rVV10 gives Hf3Se5Te3W [P3m1] a density of states within about 0.4 eV of the Fermi energy of 0.374 states/eV per atom.

r2SCAN predicts that AgCrSeTe [R3m] has a calculated electronic band gap of 0.00 eV.

PBEsol gives CeO8Zr3 [Amm2] a cell volume per atom of 11.6 A^3/atom.

RPBE gives a 2D slab of Se4SnZr (biaxial in-plane strain ε = +1.2%) a workfunction of 5.95 eV.

PBE gives AsW [I41md] a formation energy per atom of 0.26 eV atom⁻¹.

PBE gives ordered TiSi0.5Ge0.5 [Pmmm] a formation energy per atom of -0.48 eV atom⁻¹.

PBE gives Sr4PdO6 [R-3c] a cell volume per atom of 15.2 A^3/atom.

PBE gives ordered Sc2FeIn0.5Al0.5 [Pmmm] (+2.4% equibiaxial strain in (010), other strain components zero) an average nearest-neighbor distance ⟨d_NN⟩ of 2.829 Å, a shortest Fe–neighbor distance in the first coordination shell of 2.731 Å and a longest Fe–neighbour distance in the first coordination sphere of 2.759 Å.

EAM (force field) predicts that Al5CuMoW [P4/mmm] has a Hill shear modulus of 29.24 GPa, a Young's modulus E in the Hill approximation of 79.27 GPa, an elastic constant C11 of 117.0 GPa, an elastic constant C12 of 98.27 GPa, an elastic constant C13 of 74.86 GPa and an elastic constant C33 of 103.3 GPa.

PBEsol gives ordered AuCl0.25I0.75 [Cm] (under 0.5 GPa pressure) a ρ of 8.068 g cm⁻³, an average nearest-neighbor distance ⟨d_NN⟩ of 2.503 Å and a ⟨d_NN⟩ (Au site, 4-fold coordination) of 2.810 Å.

r2SCAN predicts that rock-salt HfN [Fm-3m] has a B_0 of 292 GPa. Experimentally, it has a bulk modulus of 306 GPa (rock salt).

SCAN gives Cs4Ge3S3 [Fmm2] (at the lattice parameters of Cs4Si3S3) a calculated electronic band gap of 0.00 eV.